{"compound": "amorphous In-Ga-Zn oxide (In:Ga:Zn = 5:1:6)", "system": "O atom (bonded to 2 In and 2 Zn; 3.47 Å from the defect) at an O vacancy holding two H (charge +2; as one H on metal and a hydroxyl; the missing O was bonded to 1 In, 1 Ga and 1 Zn; nearest metals Zn at 1.7 Å, Ga at 2.0 Å, In at 2.8 Å, Zn at 3.3 Å and Zn at 3.3 Å)", "method": "DFT (r2SCAN)", "remark": "such values missed their lab check; a learned potential made the glass", "¹⁷O quadrupolar coupling constant C_Q [MHz]": 2.62, "ηQ": 0.62}
{"compound": "surface reaction (CH₃)₂NNH₂* + O* ⟶ CH₃N(CH₂)NH₂* + OH* on the Mo(110) slab", "method": "harmonic transition-state theory on r2SCAN+rVV10//rev-vdW-DF2", "remark": "the same calculation in rev-vdW-DF2 missed its lab check on barriers", "log10 of the forward rate constant in site⁻¹ s⁻¹ at 200 °C and unit coverages": -0.5, "log10 of the forward rate constant in site⁻¹ s⁻¹ at 300 °C and unit coverages": 1.7, "log10 of the forward rate constant in site⁻¹ s⁻¹ at 400 °C and unit coverages": 3.3, "log10 of the site-normalized backward rate constant in s⁻¹ at unit coverages, 300 °C": 3.9}
{"compound": "EtSH adsorbed on α-quartz SiO2(0001) with 9.7 geminal silanols per nm²", "system": "molecularly adsorbed at 0.70 per nm²", "method": "ωB97M-V//r2SCAN+rVV10", "remark": "the same calculation in r2SCAN+rVV10 missed its lab check", "adsorbate binding energy Eb (more negative = stronger binding) [eV]": -0.39}
{"compound": "amorphous indium zinc oxide with an atomic In:Zn ratio of 1:2", "system": "metal with a share of the trapped electrons at interstitial H (charge -1; with two electrons trapped on metals)", "method": "HSE06 ΔSCF on r2SCAN geometries", "remark": "not checked against measurements; a learned potential made the glass; without the cell's charged background, about 0.2 eV higher per unit of positive charge; most sites may ionize in a larger cell; some sites include a lasting rearrangement of the glass; most sites are probably less stable than at charge +1", "In 3d BE shift vs. the defect-free film's In mean (average of 9 In sites) [eV]": -0.27, "lower end of the range of In 3d binding-energy shifts ΔEb at 9 In sites (zero at the In mean of the film without defects) [eV]": -0.63, "maximum ΔEB(In 3d) over 9 In-occupied sites, referenced to the mean for In in the defect-free film [eV]": 0.27}
{"compound": "argutite (germania)", "system": "As at the Ge position", "method": "DFT (r2SCAN)", "remark": "this charge state isn't settled", "shortest As–O bond length, q = 0 [angstrom]": 1.93, "Δr(As) from the lattice site, q = 0 [angstrom]": 0.00}
{"compound": "gaseous AlH2(NH3)⁺", "system": "cation of: amminedihydridoaluminium", "method": "ωB97M-V//ωB97X-D3(BJ)", "GS spin multiplicity": 1}
{"compound": "threefold-coordinated C atom (Si_3≡C•) near the interface of SiO₂ on polar 4H-SiC faces", "system": "0.8 Å into the 4H-SiC from interface 2, the C face, (000-1), of 4H-SiC against SiO2, total charge 0, reaction: C• + H2 → C-H + H", "method": "HISS", "remark": "one path at one site in one model; the same calculation in HSE06 missed its lab check", "energy barrier from the initial state to the transition state [eV]": 0.25}
{"compound": "polar orthorhombic (Pca21) ZrO₂ with Mg on 3.12% of the cation sites and compensating vacancies on 1.56% of the O sites", "system": "(001) film, +2% biaxial strain, one Zr₃₁MgO₆₃ SQS", "method": "r2SCAN+rVV10", "cell volume per cation [Å³]": 34.87, "d_polar, anion average, referenced to fluorite sites [angstrom]": 0.247, "average in-plane stress (positive = tensile, negative = compressive) [GPa]": 7.6}
{"compound": "CH(a) → C(a) + H(a) step on an Al₃Ta(110) slab with Al termination", "method": "rev-vdW-DF2", "remark": "not checked against measurements", "ΔE of reaction with adsorbates at infinite separation [eV]": 1.21}
{"compound": "4H-silicon carbide", "system": "B at the Si position complexed with B at the Si position, 4H structure, charge state 0, at the silicon site coordinated by 4 carbon atoms at 1.89 to 1.90 Å", "method": "DFT (r2SCAN)", "remark": "such values missed their lab check", "Si 2p XPS binding energy shift from the pristine host (initial-state approximation, one atom 3.2 Å away from the defect center) [eV]": -0.06, "Si 2p XPS binding energy shift from the pristine host (initial-state approximation, one atom 3.4 Å away from the defect center) [eV]": -0.16, "C 1s XPS binding energy shift from the pristine host (initial-state approximation, one atom 3.5 Å away from the defect center) [eV]": 0.79, "Si 2p XPS binding energy shift from the pristine host (initial-state approximation, one atom 3.8 Å away from the defect center) [eV]": 0.09, "Si 2p XPS binding energy shift from the pristine host (initial-state approximation, one atom 3.9 Å away from the defect center) [eV]": -0.02, "C 1s XPS binding energy shift from the pristine host (initial-state approximation, one atom 3.9 Å away from the defect center) [eV]": 0.17}
{"compound": "a-HfO₂ with a surface OH coverage of 6.7 per nm²", "system": "reaction [C5H7O2]* + Hf(OtBu)4 → OtBu* + [C5H7O2]Hf(OtBu)3* (Hf(OtBu)4 = tetrakis(tert-butoxo)hafnium) at a full inhibitor layer of acetylacetone (enol) (bound by Hacac + OH* → C5H7O2* + H2O; 3.3 per nm²), lateral cell area 1.19 nm², under 10 Pa of gas", "method": "transition-state theory on optB88-vdW//r2SCAN+rVV10", "remark": "not checked against measurements; a higher saddle may lie on the way; a product has no bond to the surface, and might desorb; an unconfirmed saddle; crowded by its periodic images; one patch of a glass that a learned potential made; with estimated vibrations", "common logarithm of the net per-site reaction rate in s⁻¹ at 150 °C, competition from other reactions ignored": -33.7, "common logarithm of the net per-site reaction rate in s⁻¹ at 250 °C, competition from other reactions ignored": -28.8, "common logarithm of the net per-site reaction rate in s⁻¹ at 350 °C, competition from other reactions ignored": -25.5}
{"compound": "anatase TiO₂(101) with 0.9 HF per nm² adsorbed on the clean surface", "system": "reaction HF(g) → HF(surface, split or whole), surface unit cell of 1.16 nm²", "method": "HSE06//r2SCAN+rVV10", "remark": "not checked against measurements", "mean ΔE_rxn from zero up to this coverage [eV]": -0.98}
{"compound": "Ca_ad on Ca-terminated CaSi(110) (CrB type)", "system": "unreconstructed, termination with the lowest surface energy", "method": "DFT (PBEsol)", "remark": "the same calculation in r2SCAN missed its lab check on pure metals' adatoms; this ideal face wouldn't be stable in equilibrium", "migration barrier parallel to [001] [eV]": 0.76, "Arrhenius activation energy for diffusion (formation + migration) in direction [001], stoichiometric material at 300 °C [eV]": 0.93, "hopping barrier across [001] [eV]": 0.82, "diffusion activation energy Q = E_f + Em across [001], stoichiometric crystal at 300 °C [eV]": 0.98}
{"compound": "one Li atom on free-standing monolayer 1H-MoTe2 with one Mo vacancy", "method": "rev-vdW-DF2 on r2SCAN+rVV10 geometries", "remark": "the same calculation in r2SCAN+rVV10 missed its lab check", "E_sheet + E_free atom − E_sheet+atom at the most stable site [eV]": 3.00, "energy at the penetration transition state, referenced to the free atom [eV]": -1.91, "ΔE at the most stable site, relative to an adatom on the defect-free sheet [eV]": -1.67, "energy relative to an adatom on the pristine sheet at the transition state for passing through [eV]": -0.58}
{"compound": "monoclinic YAl₃N₄", "space_group": "Cm, monoclinic", "system": "Cu at the Y position, ordered alloy", "method": "DFT (r2SCAN)", "remark": "this charge state isn't settled", "shortest Cu–N bond length, q = +2 [angstrom]": 1.90, "Δr(Cu) from the lattice site, q = +2 [angstrom]": 0.54}
{"compound": "titanium at the Σ3 (111)[11̄0] symmetric tilt grain boundary in fcc aluminum", "system": "1 solute atom per 0.83 nm²", "method": "DFT (r2SCAN)", "remark": "not checked against measurements; may depend on the cell's size", "free surface segregation energy E_seg (bulk Al substitutional reference, most stable site on either fracture surface, exothermic negative) [eV]": 0.10}
{"compound": "diffusion of the Si vacancy along the (011) twin boundary in C54 TiSi2", "system": "axes ordered a < b < c", "method": "DFT (PBEsol)", "remark": "not checked against measurements", "defect segregation energy, E_seg, from the TiSi₂ bulk to the boundary (negative for attraction) [eV]": -0.41}
{"compound": "first intermediate in the aqueous cleavage of the Si-N bond of Si(NH2)2F-NHSiH3 (a cluster model of silicon nitride) by water (helped by H2PO4⁻)", "system": "3 further explicit waters, etchant at 1 mol/L, associative path; at this point: adduct", "method": "ωB97M-V/SMD//B3LYP-D4", "Wiberg bond index of the Si–N bond to the leaving group": 0.77, "charge of the central Si in Knizia's intrinsic atomic orbital scheme [e]": 1.80, "charge of the departing N atom in the intrinsic atomic orbital basis [e]": -1.19, "Wiberg bond order (WBO) of the new silicon–oxygen bond": 0.38}
{"compound": "diffusion of subsurface O toward the Si-terminated NiSi₂(111) surface", "system": "2.0 O atoms/nm², from the lowest-energy site at a depth of 2.58–5.16 Å to the lowest-energy site within 2.58 Å below the surface", "method": "r2SCAN+rVV10 + harmonic transition-state theory on rescaled rev-vdW-DF2 geometries and vibrations", "remark": "not checked against measurements; a whole plane shifted sideways, so it may depend on the slab's size", "rate constant at 200 °C expressed as log₁₀(k/s⁻¹)": 3.4, "rate constant at 300 °C expressed as log₁₀(k/s⁻¹)": 5.1, "rate constant at 400 °C expressed as log₁₀(k/s⁻¹)": 6.2}
{"compound": "wurtzite ZnO", "space_group": "P63mc", "system": "vacancy of O, net spin 0 μB at charge +2 and 1 μB at charge +1", "method": "DD-r2SCAN", "remark": "one charge is never the lowest (negative U); from an extrapolated curve; such barriers missed their lab check, and real ones can be far lower", "classical electron trapping barrier from configuration-coordinate potential energy curves, defect charge +2 before capture [eV]": 0.00, "Marcus electron-capture barrier, q = +2 [eV]": 0.01, "Marcus barrier for hole capture in charge state +1 [eV]": 0.32}
{"compound": "hydroxylated m-ZrO₂(1̄11) slab with 4.5 bridge-bonded OH per nm² of surface", "system": "surface O atom (bonded to H and 2 Zr; 0.3 Å below the surface's top heavy atom; one of 3 alike)", "method": "r2SCAN ΔSCF on r2SCAN+rVV10 geometries", "remark": "its lab check passed, but had no case like this", "O 1s core ionization energy (vacuum-level reference, calibrated using one measured peak) [eV]": 536.22, "O 1s binding energy shift relative to the substrate peak [eV]": 1.56, "O 1s BE shift from the substrate line (initial-state part only) [eV]": 0.45, "final-state term of ΔEB(O 1s) relative to the substrate peak [eV]": 1.11}
{"compound": "orthorhombic LuPt", "space_group": "Pnma, orthorhombic", "system": "crystal structure from r²SCAN, cell edges b, c, a in order of increasing length", "method": "DFT (r2SCAN)", "areal ballistic conductance for transport normal to the (111) plane [×10¹⁵ S/m²]": 0.504}
{"compound": "clean (110) surface of tungsten", "system": "reaction EtI → C2H5* + I* (EtI = iodoethane), lateral cell area 1.13 nm², under 10 Pa of gas", "method": "transition-state theory on r2SCAN+rVV10", "remark": "this method missed its lab check on sticking probabilities; with estimated vibrations", "common logarithm of the net per-site reaction rate in s⁻¹ at 150 °C, competition from other reactions ignored": 4.3, "common logarithm of the net per-site reaction rate in s⁻¹ at 250 °C, competition from other reactions ignored": 4.3, "common logarithm of the net per-site reaction rate in s⁻¹ at 350 °C, competition from other reactions ignored": 4.2, "common logarithm of the net per-site reaction rate in s⁻¹ at 450 °C, competition from other reactions ignored": 4.2}
{"compound": "clean Ru(0001) compared with amorphous SiO₂ with an OH density of 4.1 nm⁻²", "system": "initial uptake of bis(ethylbenzene)molybdenum with no inhibitor, partial pressure of the precursor: 10 Pa", "method": "transition-state theory on optB88-vdW//r2SCAN+rVV10 (no better than guessing on published processes)", "remark": "r2SCAN+rVV10 missed its lab check on sticking probabilities; first steps on ideal surfaces, not a film's selectivity; one patch of a glass that a learned potential made; the limits are for a further step that takes 1 s or no time; the slab has a lower form; this approach missed its lab check on selectivity; uptake on Ru(0001) may be too high; uptake on SiO2 is rough", "lower bound on log10(r_uptake on Ru(0001) / r_uptake on SiO₂) at 150 °C": 0.0, "lower bound on log10(r_uptake on Ru(0001) / r_uptake on SiO₂) at 250 °C": 2.0, "lower bound on log10(r_uptake on Ru(0001) / r_uptake on SiO₂) at 350 °C": 2.6, "maximum log10 ratio of uptake rates, Ru(0001) over SiO₂, at 150 °C (upper bound)": 3.2, "maximum log10 ratio of uptake rates, Ru(0001) over SiO₂, at 250 °C (upper bound)": 6.3, "maximum log10 ratio of uptake rates, Ru(0001) over SiO₂, at 350 °C (upper bound)": 8.4}